First-principles data

| formula | space group | system | measured | theory | remark | work function [eV] |
|---|---|---|---|---|---|---|
| Rh4YGe2 | P42/mnm, No. 136 | (001) surface plane, 9.6 Å film | - | optB88-vdW | - | 4.6 |
| ReSeTe | - | Sb_{Se} defect (site 1 of 2) in a sheet, 1 in 12 | - | r2SCAN | - | 4.9 |
| GaCu2Ti3 | P4/mmm, No. 123 | (110) surface plane, 3.9 Å film | - | LDA | - | 4.0 |
| AgY2Mg | - | (110) film, about 10 Å thick, with Cu for the outermost Ag | - | MS-B86bl | - | 3.5 |
| SrMnRhGe2 | I-4m2 | (100) surface, 8.2 Å film | - | HSE06 | - | 3.6 |
| SnIr2SrSb | P4/nmm, No. 129 | (100) surface plane, 8.8 Å film | - | PBEsol | - | 3.8 |
| VHf2NbC4 | C2/m | (010) surface, 7.9 Å film | - | optB88-vdW | - | 3.9 |
| TiTa2Mo | Immm | (010) surface, 9.2 Å film | - | LDA | - | 4.9 |
| tantalum phosphide | I41md, No. 109 | (100) surface plane, 6.6 Å film | - | HSE06 | - | 4.9 |
| Sn2VSe6 | P-31m, No. 162 | sheet, 1 layer | - | MS0 | - | 5.8 |
| AuIr2Y3Mg3 | - | (10-10) film, about 13 Å thick (on the ordered crystal's own axes) | - | PBEsol | - | 3.0 |
| Ga2Co | Fddd, No. 70 | (010) surface plane, 8.7 Å film | - | r2SCAN | - | 4.7 |
| Ru2Ag3LiO6 | C2/m, No. 12 | (010) surface plane, 13.3 Å film | - | r2SCAN | - | 4.9 |
| Y2Mg4Ca3 | P-3m1, No. 164 | (10-11) surface plane, 12.9 Å film | - | r2SCAN | - | 3.1 |
| Fe2PtNi | I-4m2 | (100) surface, 3.7 Å film | - | r2SCAN | - | 4.4 |
| Sr2PdGa3 | P-6m2 | (11-20) surface, 8.7 Å film | - | r2SCAN | - | 3.3 |
| InBiO2 | P63/mmc | (10-10) surface, 5.8 Å film | - | PBEsol | doubtful | 3.9 |
| InAu5Pd6 | Immm, No. 71 | (001) surface plane, 6.2 Å film | - | r²SCAN+SOC | doubtful: the k-mesh, or the interpolation on it, may be too coarse | 5.1 |
| RhNb | - | (101) film, about 11 Å thick, with Zr for the outermost Nb | - | HSEsol | - | 4.2 |
| Au4Lu | I4/m, No. 87 | (101) surface plane, 10.5 Å film | - | LDA | - | 5.2 |
| ScTi2PtN | I4/mcm | (100) surface, 8.5 Å film | - | PBEsol | - | 3.1 |
| ScNi2Zn | P4/mmm | (110) surface, 4.4 Å film | - | HSE06 | - | 3.9 |
| ZrTaAlC | P63mc | (10-10) surface, 8.2 Å film | - | HSE12s | - | 4.0 |
| Ga2Au | - | (111) film, about 10 Å thick, with Zn for the outermost Ga | - | LDA | - | 4.5 |
| ZnTi8Sb2 | C2/m, No. 12 | (001) surface plane, 6.4 Å film | - | r2SCAN | - | 3.6 |
| Cu4Pt2La3 | - | (001) film, about 8 Å thick ({10-11} on the underlying hexagonal axes) | - | PBEsol | - | 3.3 |
| α-hafnium | - | (0001) surface plane, 10.0 Å film | Hf (P63/mmc): work function = 3.9 eV (commercially pure, 0.2-3% Zr) | PBEsol | - | 4.4 |
| Al3Ti4 | P63/m, No. 176 | (0001) surface plane, 6.7 Å film | - | SG4 | - | 4.3 |
| MnCoS3 | P21/m, No. 11 | (010) surface plane, 9.8 Å film | - | LDA | doubtful | 5.3 |
| In3Pd2Mg2 | C2/m, No. 12 | (100) surface plane, 4.6 Å film | - | optB88-vdW | - | 3.7 |
| half-Heusler GaLiSi | - | (110) surface plane, 16.4 Å film | - | r²SCAN+D3(BJ)-ATM+SOC | doubtful | 4.1 |
| BiSn3Cu2Au2 | P3m1, No. 156 | (11-20) surface plane, 6.4 Å film | - | PBEsol | - | 4.4 |